First-principles data

According to r2SCAN on HSE06 geometries, Ti$_{\mathrm{Hf}}$ in HfSiO$_4$ (space group I4$_1$/amd) (charge -1, spin 1/2, about D2d symmetry, nucleus: Si with 4 O at 1.61 to 1.63 Å, 2.97 Å from the atom with the most spin, mean of 2 alike) has a net spin on the atom (in its Voronoi cell) of 0.000 electrons. According to DFT-r2SCAN, a Ga atom (with a share of the trapped electrons; neighbours O at 1.89, 1.93 and 1.96 Å; nearest metal Ga at 2.63 Å; 1.49 Å from the defect) at an O vacancy (charge 0; the missing O was bonded to 3 Ga; nearest metals Ga at 1.5 Å, Ga at 1.5 Å, Ga at 2.4 Å, Ga at 3.0 Å and Ga at 3.0 Å) in a-InGaO (In:Ga = 1:2) (remark: a learned potential made the glass) has a gain of s electrons in the atom's sphere (relative to the same atom without the defect) of 0.08. According to BEEF-vdW on rev-vdW-DF2 geometries, an ordered monolayer of the carboxylic acid C9H18O2 (R-COOH → RCOO* + H*, R = octyl, H* on a surface anion) on bare (10$\bar{1}$0) surface of AlN (coverage 3.24 molecules nm⁻², 1 per surface cell) (remark: this kind of calculation missed its lab check; such changes were mostly too negative) has a change in work function on coating (the step in the vacuum level, with no band bending) of -1.46 eV. According to RPBE on rescaled r2SCAN geometries, He$_{\mathrm{i}}$ in Mo$_3$Si (space group Pm$\bar{3}$n) (He partial pressure 1 bar, compound phases not considered) (remark: not checked against measurements) has a log10 of the solubility in He atoms per host atom (100 °C) of -82.5, a log10 of the solubility in He atoms per host atom (400 °C) of -48.5 and a log10 of the solubility in He atoms per host atom (800 °C) of -32.7.